RPBE predicts that a (100) slab of ScHf₃N₄ [#221] has a hydrogen adsorption energy calculated with the RPBE functional of -0.51 eV.
RPBE gives a (110) slab of ordered MnGa₀.₅Al₀.₅ [#47] a hydrogen adsorption energy calculated with the RPBE functional of -0.39 eV, a nitrogen adsorption energy calculated with the RPBE functional of -0.46 eV and a difference in energy of adsorption (H minus N) at the GGA-RPBE level of 0.065 eV.
RPBE gives a (131) slab of Mn₅B₆ [#65] a hydrogen adsorption energy calculated with the RPBE functional of -0.52 eV, a RPBE-calculated adsorption energy E_ads for OH of -0.60 eV and a difference in adsorption energy (H minus OH) calculated with the RPBE functional of 0.08 eV.
RPBE predicts that the (110) surface of Ti2NbPd [P4/mmm] (slab: large) has a hydrogen adsorption energy calculated with the RPBE functional of -1.00 eV, a nitrogen adsorption energy calculated with the RPBE functional of -3.06 eV and a difference in energy of adsorption (H minus N) at the GGA-RPBE level of 2.062 eV.
RPBE gives a (010) slab of Ca₂NiIrO₆ [#14] a hydrogen adsorption energy calculated with the RPBE functional of -1.40 eV.
RPBE predicts that a (211) slab of Fe₃CoB₄ [#38] (slab: large) has a hydrogen adsorption energy calculated with the RPBE functional of -0.17 eV, a RPBE-calculated adsorption energy E_ads for CO of -1.27 eV and a difference in adsorption energy (H minus CO) calculated with the RPBE functional of 1.11 eV.
RPBE predicts that a (312̄) slab of Mn₂Fe₃Ga₃ [#8] (slab: large) has a hydrogen adsorption energy calculated with the RPBE functional of -0.69 eV, a RPBE-calculated adsorption energy E_ads for CH₃ of 0.61 eV and a difference in adsorption energy (H minus CH₃) calculated with the RPBE functional of -1.29 eV.
RPBE gives Ti₄WIr₃ [#139] (remark: −1.05 eV on another face) a hydrogen adsorption energy calculated with the RPBE functional of -0.646 eV.
RPBE predicts that a (010) slab of MoAl₂ [#63] has a hydrogen adsorption energy calculated with the RPBE functional of -0.08 eV, a RPBE-calculated adsorption energy E_ads for OH of -0.107 eV and a difference in adsorption energy (H minus OH) calculated with the RPBE functional of 0.03 eV.
RPBE gives a (105) slab of α-ThSi2-type LaGe₂ a hydrogen adsorption energy calculated with the RPBE functional of 0.141 eV, a RPBE-calculated adsorption energy E_ads for CO of -0.40 eV and a difference in adsorption energy (H minus CO) calculated with the RPBE functional of 0.54 eV.
RPBE predicts that a (001) slab of Pd₅HgAs [#123] has a hydrogen adsorption energy calculated with the RPBE functional of -0.35 eV, a sulfur adsorption energy calculated with the RPBE functional of -0.938 eV and a difference in energy of adsorption (H minus S) at the GGA-RPBE level of 0.59 eV.
RPBE predicts that a (011̄2) slab of HfTi₂N₃ [#164] (slab: large) has a hydrogen adsorption energy calculated with the RPBE functional of -0.29 eV.